[r2SCAN+rVV10] rock salt AlN with Ti on 8.33% of the cation sites and C on 8.33% of the anion sites, stress-free, one quasi-random Al44Ti4C4N44 cell: ECN of C = 5.9, mean bond length at C sites = 2.038 Å